First-principles data

With DFT (r2SCAN), we obtain for Co2PdSe4 (space group Fd-3m) a mean Bader charge on cobalt atoms of 0.54 e, a mean Bader charge on palladium atoms of 0.12 e and a mean Bader charge on selenium atoms of -0.30 e.
With DFT (r2SCAN), we obtain for Nb5Si4 (space group P6_3/mcm) a mean Bader charge on niobium atoms of 0.83 e and a mean Bader charge on silicon atoms of -1.04 e.
With r2SCAN+rVV10, we obtain for C28H14I2N4S12 (space group P-1) a mean Bader charge on carbon atoms of 0.00 e, a mean Bader charge on hydrogen atoms of 0.09 e, a mean Bader charge on nitrogen atoms of -1.31 e, a mean Bader charge on sulfur atoms of 0.28 e and a mean Bader charge on iodine atoms of 0.30 e.
Calculations on Y3ScPd4 (space group Pmmm) with DFT (r2SCAN) yield a mean Bader charge on yttrium atoms of 1.65 e, a mean Bader charge on scandium atoms of 1.59 e and a mean Bader charge on palladium atoms of -1.63 e.
Calculations on LaCrUO6 (space group P-31c) with r2SCAN+U yield a mean Bader charge on lanthanum atoms of 2.28 e, a mean Bader charge on chromium atoms of 1.87 e, a mean Bader charge on uranium atoms of 2.98 e and a mean Bader charge on oxygen atoms of -1.19 e.
Calculations on Sr2LaF7 (space group R3m) with DFT (r2SCAN) yield a mean Bader charge on strontium atoms of 1.72 e, a mean Bader charge on lanthanum atoms of 2.41 e and a mean Bader charge on fluorine atoms of -0.84 e.
With DFT (r2SCAN), we obtain for LaNi2Al (space group Pmma) a mean Bader charge on lanthanum atoms of 1.30 e, a mean Bader charge on nickel atoms of -0.92 e and a mean Bader charge on aluminum atoms of 0.53 e.
With DFT (r2SCAN), we obtain for Hf3Rh4 (space group R-3) a mean Bader charge on hafnium atoms of 1.69 e and a mean Bader charge on rhodium atoms of -1.27 e.